With LDA, we obtain for CsLiCu2Br4 (I222, no. 23) an average ε∞ of 3.245 and a directionally averaged long-wavelength refractive index of 1.801.

With HSE06, we obtain for Ca6SnS8 (Fm-3m) (remark: without LO-TO splitting) a highest-frequency Γ mode without LO–TO splitting of 286 1/cm.

Calculations on Hf2PtS6 (P-3m1, no. 164) (-2% uniaxial strain along [11-20]) with LDA yield a calculated lowest direct band-gap energy E_dir of 1.382 eV.

With LDA, we obtain for Au7Ge (Fm-3m) an atomic volume of 16.8 Å³/atom.

Calculations on Fe5S4 (I4/m, no. 87) with PBEsol+SOC yield a DOS near EF (about ±0.2 eV) of 1.065 states/eV per atom, a maximum spin magnetic moment on a single atom of 2.688 Bohr magnetons and a magnitude of the largest atomic orbital magnetic moment of 0.067 Bohr magnetons.

With r²SCAN, we obtain for Sr5CaGeO8 (Immm, no. 71) an ε(0) of 15.0.

With SevenNet-0 (machine-learned potential), we obtain for WCu2Ni (I4/mmm, no. 139) a shear modulus (VRH average) of 58.24 GPa, a Hill-averaged Young's modulus of 160.1 GPa, an elastic constant C11 of 266.8 GPa, an elastic constant C12 of 199.8 GPa, an elastic constant C13 of 178.9 GPa and an elastic constant C33 of 259.5 GPa.

Calculations on NbCoGa2 (P4/mmm, no. 123) with PBEsol yield an atomic volume of 13.7 Å³/atom.

With HSE06, we obtain for Zr2Ru3PdSi3 (Amm2, no. 38) a DOS near EF (about ±0.2 eV) of 0.475 states/eV per atom.

With LDA (VWN), we obtain for Sr2AuAs (Fm-3m, no. 225) a calculated lowest direct band-gap energy E_dir of 0.670 eV.

Calculations on Ti3MoSi2 (Cmmm, no. 65) with PET-OMAD-S (machine-learned potential) yield a B0 of 156 GPa.

Calculations on InGaNBi (Pm, no. 6) with PBEsol yield a mean Bi-site bond distance (CN = 4) of 3.161 Å.

Calculations on CdPbPAs (I212121, no. 24) (on the lattice of CdSnPAs) with PBEsol yield a calculated band gap Eg of 0.00 eV.

With MACE-MPA-0 (machine-learned potential), we obtain for PtNi2Si4 (R-3m, no. 166) (at 3 GPa) an atomic volume of 13.7 Å³/atom.

With MACE-MPA-0+D3(BJ) (machine-learned potential), we obtain for ZnIn2SiO6 (R3) an atomic volume of 10.8 Å³/atom.

Calculations on Nb2Re3 (C2/m, no. 12) with r²SCAN yield a density ρ of 15.58 g cm⁻³, a mean NN distance of 2.709 Å, a lattice constant a of 13.06 Å, a cell parameter along the b axis of 4.460 Å, a cell parameter along the c axis of 2.751 Å and an interaxial angle β in the conventional cell of 97.90 °. As measured, Nb0.4Re0.6 (alloy, α-Mn type, I-43m) has a density of 15.3 g/cm³.